Calculated properties

Within r2SCAN, an In atom (bonded to 5 O; to 4 O without the defect; 3.96 Å from the defect) at an O vacancy with one H 4.6 Å away (charge +1; as H on metal; the missing O was bonded to 1 In and 3 Zn; the metals nearest to the vacant site are Zn at 1.9 Å, Zn at 2.3 Å, In at 2.6 Å, Zn at 2.9 Å and Ga at 3.2 Å) in InGaZnO4 quenched into the amorphous state at 270 K ps⁻¹ (remark: not checked against measurements; a learned potential made the glass; includes a lasting rearrangement of the glass; without the cell's charged background, about 0.2 eV higher per unit of positive charge; with the core hole its sign may differ) is found to have an initial-state In 1s core-level shift (CLS) from the mean In binding energy in the defect-free film of 0.35 eV and an In 1s BE shift (initial state only, same atom, defective minus pristine) of 0.14 eV.

the gas-phase proton-transfer reaction TaH2Cl3 + H2 → TaH3Cl2 + HCl was studied in ωB97M-V//ωB97X-D3(BJ), where its κ_Eck at 100 °C for the highest-lying TS equals 1, its κ_Eck at 200 °C for the highest-lying TS equals 1, its κ_Eck at 300 °C for the highest-lying TS equals 1 and its κ_Eck at 400 °C for the highest-lying TS equals 1.

Within rev-vdW-DF2, the Cl-elimination step SiCl3N(C(CH3)(NCH3))(CH3)(ad) → SiCl2N(C(CH3)(NCH3))(CH3)(ad) + Cl(ad) on the Co/Si termination of CoSi2(110) (remark: the saddle is mainly another motion than the bond's breaking) is found to have a length of the breaking Si-Cl bond in the transition state of 2.10 Å, a ν_imag of the transition state (magnitude, slab frozen) of 89 cm^-1, a net adsorbate charge at the transition state from Bader analysis of -0.30 e and a ZPE(TS) − ZPE(reactant state) of -0.02 eV.

SiMe3Cl adsorbed on bare amorphous HfO2 (coverage 0.84 per nm², intact) was studied in r2SCAN+rVV10 (remark: one small patch, and a learned potential made the glass; at best metastable, as a reacted form is lower in r2SCAN+rVV10), where its net Bader charge of the adsorbate equals 0.07 e and its adsorbate-induced shift of the vacuum level equals -0.95 eV.

Within PBEsol on r2SCAN geometries, an extra Mo atom in amorphous As2Se3 (charge +1, Fermi level at mid-gap, mean over cells' lowest sites) (remark: not checked against measurements; a learned potential made the glass; the guest binds to a flaw of the glass in some cells) is found to have an E_sol (ref. bulk Mo) of -0.29 eV and an insertion energy relative to an isolated Mo atom of -7.40 eV.

Within rev-vdW-DF2, CH3CH2I(ads) → CH2CH2I(ads) + H(ads) on Ir(111) at a PF3 precoverage of 2.9 nm⁻² (1.03 nm² cell) (remark: this method missed its lab check on clean surfaces' barriers; any barrier to entering the layer is left out) is found to have a saddle-point energy with respect to the gaseous reactant of -0.18 eV.

fluorinated anatase TiO2(101), with 5.2 terminal F and 5.2 bridging F per nm², after adsorbing 5.2 HF per nm² (1.16 nm² cell) was studied in r2SCAN+rVV10 (remark: a rebuilt layer, which a real surface needn't reach; from a provisional projection), where its mean ICOHP per H–O bond, added H with 1 O neighbours equals -9.57 eV and its avg. H-O bond order from ICOBI, added H on 1 O equals 0.74.

the first transition state in the aqueous cleavage of the Si-Ge bond of Si(GeH3)(OH)2-GeH3 (a cluster model of SiGe) by HF with HCl (3 further explicit waters, etchant at 1 mol/L, its parts already together, associative path; at this point: Si-F forms and H transfer) was studied in B3LYP-D4/C-PCM, where its imaginary frequency magnitude equals 196 cm^-1.

gaseous VO(OMe) (name: methoxooxovanadium) was studied in binary-encounter-Bethe (BEB) theory on G0W0 levels//ωB97X-D3(BJ) (remark: not checked against measurements), where its total electron-impact ionization cross section at the peak equals 10.9 Å² and its electron energy at the peak of the ionisation cross section equals 86 eV.

The etch step (*Ge)2GeCl2 → the surface without it + GeCl2(g) (GeCl2 leaving; once the site has reacted with 1 HCl) on germanium (100) surface in the 2×1 reconstruction with one hydrogen atom at each end of every dimer (1.28 nm² cell) was studied in HSE06-D3(BJ)//r2SCAN+rVV10 with a ωB97M-V cluster correction (remark: r2SCAN+rVV10 missed its lab check on desorption), where its reaction energy ΔE with the products at infinite separation equals 2.89 eV and its energy required to desorb the volatile reaction product equals 0.73 eV.

Within DD-r2SCAN, Mg on In's site next to Zr on In's site in bixbyite In2O3 (Ia-3) (in its lowest form at each charge) (remark: not checked against measurements) is found to have a (+/0) defect level above the top of the valence band of 0.90 eV, a pressure coefficient of the (+1/0) charge transition level with respect to the valence band edge of -10 meV/GPa and a d[EC − ε(+1/0)]/dP of 46 meV/GPa.

Within r2SCAN, In diffusing by the vacancy mechanism in Ti5Si3 (No. 193) (on Ti's site, paired with a vacancy of Ti) is found to have a μ(In) in the lowest-energy state of 0 Bohr magnetons, a ground-state relaxation volume of -1.1 Å^3, a d_min(In-Si) in the lowest-energy configuration of 2.66 Å and a d_min(In-Ti) in the lowest-energy configuration of 3.04 Å.

Within r2SCAN ΔSCF, an O atom (of a hydroxyl; neighbours Ga at 1.94 Å (which has 5 O), In at 2.36 Å (6 O); H at 0.968 Å; 0.97 Å from the defect) at interstitial H (charge -1; as a hydroxyl; nearest metals Ga at 2.4 Å, Ga at 2.7 Å, In at 2.8 Å, In at 3.0 Å and Ga at 3.1 Å) in amorphous In-Ga-Zn oxide (In:Ga:Zn = 1:4:1) (remark: a learned potential made the glass; metals trap two of the electrons, and in HSE06 such forms are almost never as stable as charge +1; without the cell's charged background, about 0.2 eV higher per unit of positive charge) is found to have an O 1s binding energy relative to the average for oxygen in the defect-free film of 1.26 eV.

The band of the umbrella of CH3 bonded to N (2 modes per cell) at the reacting site before the step NMe2* + H* → HNMe2 (earlier: HNMe2 dissociates at a bond to H) on bare Rh(111) (1.0 nm² cell) was studied in r2SCAN+rVV10 (remark: not checked against measurements), where its IR band intensity per simulation cell (electric field along the surface normal) equals 1.9 km/mol.

An O atom (bonded to 1 Ga and 3 Zn; 3.37 Å from the defect) at an O vacancy (charge +2; the missing O was bonded to 1 Ga and 3 Zn; nearest metals Ga at 1.8 Å, Zn at 2.0 Å, Zn at 2.3 Å, Zn at 2.5 Å and Ga at 2.9 Å) in a-InGaZnO (In:Ga:Zn = 1:1:4) was studied in LAK on r2SCAN geometries (remark: such values missed their lab check; a learned potential made the glass), where its oxygen-17 quadrupolar coupling C_Q equals -1.79 MHz.

Within ωB97M-V/SMD//B3LYP-D4, the first transition state in the aqueous cleavage of the Si-H bond of Si(SiH3)3-H (a cluster model of silicon) by HF2⁻ (1 further explicit water, etchant at 1 mol/L, associative path; at this point: Si-F forms) is found to have a Wiberg index of the scissile Si–H bond to the leaving group of 0.92, a central Si atomic charge (IAO) of 0.28 e, a leaving H atom charge (IAO) of -0.14 e and a Wiberg index of the developing Si···F bond of 0.20.

an adlayer of NH2 on Al/Cu-terminated η2-CuAl(001) (axes b < c < a) (1.23 nm² cell) was studied in rev-vdW-DF2, where its work function for an areal density of 0.8 adsorbates per nm² equals 3.81 eV and its layer-averaged Bader charge of the adsorbates at a surface density of 0.8 nm⁻² equals -0.85 e.

A C atom (bonded to H, O and 2 C; one of 4 alike) of intact adsorbed Ti(OiPr)4 on clean MgO(100) surface (coverage 0.57 per nm²) was studied in r2SCAN on r2SCAN+rVV10 geometries, where its initial-state Bader charge of C (no core hole) equals 0.60 e, its Bader charge on core-ionised C, counting the hole's positive charge equals -0.54 e, its extra electrons in the adsorbate's Bader volumes with the core hole relative to the ground state (overestimate of charge transfer) equals 0.14 and its initial-state ΔBE(C 1s) range across like atoms (max − min) equals 0.22 eV.

Ge on Si's site near the interface of pseudomorphic Si0.5Ge0.5 on Si(001) (7.5 Å into the Si from interface 1, at a site bonded to 4 Si) was studied in TASK (remark: one site in one model; shallow levels aren't counted), where its stable charge state q for EF anywhere in the Si0.5Ge0.5 band gap equals 0.00 e.

Within PBEsol ΔSCF on r2SCAN+rVV10 geometries, a Zr atom (bonded to 4 N, and to N of the surface) of intact adsorbed Zr(NEtMe)4 on distorted cubic TaN(100) without adsorbates (coverage 0.65 per nm²) (remark: its lab check passed, but had no case like this; the thin slab distorts; the surface is metastable, as it has a lower form; the slab is probably too thin, so it may be 0.4 eV off; its calibration, in a metal, may not carry over; less sure for a transition metal in a compound) is found to have a Zr 3d5/2 core-level binding energy relative to EF (calibrated against one experimental peak) of 180.31 eV.

Within LAK on r2SCAN geometries, an O atom (bonded to 2 In, 1 Ga and 1 Zn; 2.82 Å from the defect) at interstitial H (charge -1; as a hydroxyl; nearest metals In at 2.6 Å, In at 2.7 Å, In at 2.8 Å, Zn at 3.2 Å and In at 3.2 Å) in a-InGaZnO (In:Ga:Zn = 4:1:1) (remark: such values missed their lab check; a learned potential made the glass; it may ionize in a larger cell; metals trap two of the electrons, and in HSE06 such forms are almost never as stable as charge +1) is found to have an oxygen-17 quadrupolar coupling C_Q of 2.46 MHz.

Within PBEsol on HSE06 geometries, a Sn–Hf defect pair (Sn_Si–Hf_Si) in alpha-quartz SiO2 (charge +1, spin 1/2, about C1 symmetry, nucleus: Si with 4 O at 1.60 to 1.62 Å, 4.67 Å from the atom with the most spin) is found to have a Voronoi spin population of the atom of 0.000 electrons.

gaseous SnCl2(NH3) (name: amminedichlorotin) was studied in G0W0@ωB97X-D3(BJ)//ωB97X-D3(BJ), where its negative of the energy of occupied level 1 relative to vacuum, counted from the highest, degenerate levels grouped equals 9.3 eV.

interstitial O at the interface between SiO2 and Si0.75Ge0.25(110) strained to the Si lattice (1.8 Å into the Si0.75Ge0.25 from interface 1, bonded to 2 Si at charge 0, bonded to 2 Si at charge -2) was studied in HSE06 (remark: one site in one model), where its net spin moment of the cell at charge -2 equals 0.00 Bohr magnetons, its shortest bond length of the O atom, to Si, charge state -2 equals 1.641 Å and its IAO charge on the oxygen atom (q = -2) equals -0.94 e.